First-principles data

When an M-phase (P21/c) HfO2 (-111) film with 6 layers of metal ions and vacuum on both sides (bare, doped with 1 N for O and 1 F for O per 44 Å² cell, dopants in the middle layers) is calculated with r2SCAN+rVV10 (remark: not checked against measurements; the k-mesh can miss a band edge), the IP (surface with the higher vacuum level) is 6.84 eV, the ionization energy of the surface with the lower vacuum level is 6.72 eV, the E_vac − E_CBM at the surface with the higher vacuum level is 2.73 eV, the electron affinity χ at the face with the lower vacuum level is 2.60 eV and the theoretical bandgap (counting any surface states) is 4.11 eV.

When MoO2Cl2 adsorbed on a full inhibitor layer of trimethoxy(propyl)silane (bound by Si(nPr)(OMe)3 + H* → SiC5H13O2* + CH4O; 2.8 per nm²) on amorphous SiO2 with 4.1 OH per nm² (1.45 nm² cell) is calculated with rev-vdW-DF2//r2SCAN+rVV10 (remark: not checked against measurements; one patch of a glass that a learned potential made; the slab has a lower form), the E_ads of the molecule (negative = bound) is -0.34 eV.